Simulation summary

We ran r2SCAN on the (110) full-Heusler FeCo₂Ga surface (4.0-Å-thick slab) and found that its E_surf is 2.19 J/m². We ran PET-OMAD-S (machine-learned potential) on the (010) CaAuBiSe₃ surface (space group P2₁/m, no. 11) (6.0-Å-thick slab) and found that its E_surf is 0.50 J/m². When the (112̄0) Ba₂AuO₂I surface (space group R3̄m, no. 166) (10.8-Å-thick slab) is calculated with BEEF-vdW, the E_surf is 0.43 J/m². When the (110) MgAg₈In₂ surface (space group C2/m, no. 12) (8.1-Å-thick slab) is calculated with PBEsol, the E_surf is 1.09 J/m². When the (110) surface of Mg2AuAg (space group Fm-3m) (9.2 Å film) is calculated with TM (remark: doubtful: it includes the strain energy of another functional's geometry), the E_surf is 1.14 J/m². We ran HISS on the (100) surface of W2Al5 (space group P4/mbm) (13.7 Å film) (remark: doubtful: it includes the strain energy of another functional's geometry) and found that its E_surf is 2.39 J/m². We ran HSE06 on a (112̄0)-oriented surface of kotulskite (PdTe) (10.4-Å-thick slab) (remark: doubtful: it includes the strain energy of another functional's geometry) and found that its E_surf is 0.48 J/m². When the (110) B3 LiCl surface (7.7-Å-thick slab) is calculated with MACE-MPA-0 (machine-learned potential), the E_surf is 0.22 J/m². When the (001) MnFeB₃ surface (space group Cmcm, no. 63) (10.3-Å-thick slab) is calculated with r2SCAN+rVV10 (remark: doubtful: it includes the strain energy of another functional's geometry), the E_surf is 2.90 J/m². When the (112̄0) V₄InC₂As surface (space group P6̄m2, no. 187) (7.6-Å-thick slab) is calculated with HISS (remark: doubtful: it includes the strain energy of another functional's geometry), the E_surf is 2.35 J/m². When the (100) CaPdAlSi₂ surface (space group I4̄m2, no. 119) (8.1-Å-thick slab) is calculated with HSE06 (remark: doubtful: it includes the strain energy of another functional's geometry), the E_surf is 1.18 J/m². We ran r2SCAN on the (110) Nb₃V surface (space group Fm3̄m, no. 225) (6.8-Å-thick slab) and found that its E_surf is 2.28 J/m². When the (110) Sc₅PdGa₄ surface (space group P4/mmm, no. 123) (9.4-Å-thick slab) is calculated with PET-OMAD-S (machine-learned potential), the E_surf is 1.29 J/m². When the (110) full-Heusler CsK₂Sb surface (12.1-Å-thick slab) is calculated with SCAN+rVV10 (remark: doubtful: it includes the strain energy of another functional's geometry), the E_surf is 0.35 J/m². We ran PBEsol on the (101̄0) CaAu₂In surface (space group P6₃/mmc, no. 194) (8.1-Å-thick slab) and found that its E_surf is 1.09 J/m². When the (010) surface of KNO2 (space group P21/c) (9.5 Å film) is calculated with HSEsol (remark: doubtful: it includes the strain energy of another functional's geometry), the E_surf is 0.20 J/m². When the (001) Pd₇Cu₄In surface (space group P1̄, no. 2) (13.2-Å-thick slab) is calculated with optPBE-vdW (remark: doubtful: it includes the strain energy of another functional's geometry), the E_surf is 1.42 J/m². When the (100) surface of In5Cl3I2 (space group C2/m) (19.0 Å film) is calculated with HSE06, the E_surf is 0.01 J/m². When the (101) TaRh surface (space group P4/mmm, no. 123) (4.6-Å-thick slab) is calculated with PBEsol, the E_surf is 2.40 J/m². When the (101̄0) TaW₆ surface (space group R3̄, no. 148) (6.8-Å-thick slab) is calculated with PET-MAD-S 1.6 (machine-learned potential), the E_surf is 3.59 J/m². When the (100) MnFeGe surface (space group Pnma, no. 62) (12.8-Å-thick slab) is calculated with HSE06 (remark: doubtful: it includes the strain energy of another functional's geometry), the E_surf is 1.67 J/m². When the (100) PdAg₃ surface (space group Pmmn, no. 59) (7.0-Å-thick slab) is calculated with r2SCAN, the E_surf is 1.05 J/m². When the (010) BiGaO₃ surface (space group Pmc2₁, no. 26) (5.9-Å-thick slab) is calculated with MACE-MPA-0+D3(BJ) (machine-learned potential), the E_surf is 1.03 J/m². When the (010) VAu surface (space group P2₁/m, no. 11) (8.2-Å-thick slab) is calculated with PBEsol, the E_surf is 1.57 J/m².